Calculated properties

Q: What does PET-OMat-S+D3(BJ) (machine-learned potential) give for C4HClN2S2 (P21/c) (at 0.5 GPa) (remark: without LO-TO splitting)?
A: The top optical phonon is 3107 cm-1.

Task: estimate the r2SCAN result for Pt4CuZn3 (I4/mmm) (+1.5% biaxial strain in the (110) plane).
Answer: lattice constant a 4.022 Å, lattice constant c 14.11 Å, density 15.14 g/cm³, mean distance to the nearest neighbour 2.672 Å, shortest distance from Pt to its first shell of neighbours 2.671 Å and longest distance from Pt to its first shell of neighbours 2.882 Å

Task: estimate the PBEsol result for Sn₂AgSe₃ (#71) (+2% (001) biaxial strain, out-of-plane dimension fixed).
Answer: theoretical band gap 0.00 eV

Q: What does rVV10 give for CS2 (P42/mnm) (+2.25% biaxial strain in the (001) plane, other dimensions held) (remark: doubtful)?
A: The mean electron mass is 1.09 m_e.